DFT results

anatase-type TiO₂ doped with 1 Ti-site La and 1 O-site Cl per 16 formula units, most stable configuration found, fully relaxed cell, P1 symmetry, ideal anatase axes with a ≤ b by DFT-LDA (remark: not checked against measurements; includes local shifts around the defects) → average polar displacement of Ti along a 0.020 Å, mean Ti polar displacement ⟨ub⟩ 0.025 Å, site-averaged Ti polar displacement δc 0.018 Å
anatase polymorph of TiO₂ with 3 Sb and 1 Li incorporated substitutionally at Ti sites for every 16 formula units, most stable configuration found, fully relaxed cell, C2 symmetry, ideal anatase axes with a ≤ b by r2SCAN+rVV10 (remark: not checked against measurements; includes local shifts around the defects) → average polar displacement of Ti along a 0.006 Å, mean Ti polar displacement ⟨ub⟩ 0.006 Å, site-averaged Ti polar displacement δc 0.000 Å, ionic contribution to the polarization based on formal charges 0.7 μC/cm2
TiO₂ in the rutile structure with In on 1 of the Ti sites and H on 1 of the interstitial sites in 16 formula units, lowest-energy configuration found, relaxed to zero stress, space group P1, parent rutile axes with a ≤ b by DFT (PBEsol) (remark: not checked against measurements; the rutile cell can't hold a distortion that may lower it; undoped rutile TiO2 comes out much too soft; includes local shifts around the defects) → average polar displacement of Ti along a 0.023 Å, mean Ti polar displacement ⟨ub⟩ 0.016 Å, site-averaged Ti polar displacement δc 0.031 Å
perovskite-type CaTiO₃ in which sodium replaces 1 of the calcium atoms and tantalum replaces 1 of the titanium atoms in 8 formula units, one quasirandom arrangement, vanishing stress tensor, sp. gr. P1, pseudocubic directions labeled so that a ≤ b ≤ c by DFT-LDA (remark: not checked against measurements; the perovskite cell's tilts and polarity may come from its cation order; includes local shifts around the defects) → average polar displacement of Ti along a 0.007 Å, mean Ti polar displacement ⟨ub⟩ 0.003 Å, site-averaged Ti polar displacement δc 0.052 Å